Within r²SCAN+rVV10 with HSE06 band edges, Fm-3m TaN(100) on I-43d Sc4C3(100) (remark: this method failed a lab check: a barrier's change between two metals on one substrate) is found to have a φ$_{Bn}$ of 0.81 eV and a φ$_{Bp}$ of 0.16 eV.
Within r2SCAN, a film of amorphous P$_{0.7}$Ga$_{0.3}$O$_{2.2}$ on GaN (remark: a learned potential made the glass) is found to have an insulator density of 2.578 g/cm3 and an electronic dielectric constant of the gate insulator of 2.176.